[r2SCAN meta-GGA] Co1 Fe1 Ni3 (Cmcm, #63), (1 5 1) surface plane: E_ad of H using r²SCAN = -0.624 eV